aqueous conversion of [Zr(C2O4)(OH)3(H2O)]⁻ (distorted octahedral, singlet, ligand bound by 2 carboxyl O) to [Zr(C2O4)(OH)3(H2O)2]⁻ (pentagonal bipyramidal, singlet, ligand bound by 2 carboxyl O), balanced by liquid water; ligand, in any protonation state: oxalate by LC-ωPBE-D3(BJ)/SMD//B3LYP-D4 with no outer waters (remark: not checked against measurements) => standard Gibbs energy change at 25 °C 30.4 kJ/mol
gas-phase dissociation MoCp(CO)2⁻ → Mo(CO)2⁻ + Cp by ωB97M-V//ωB97X-D3(BJ) (remark: not checked against measurements) => energy change on dissociation at 0 K 4.84 eV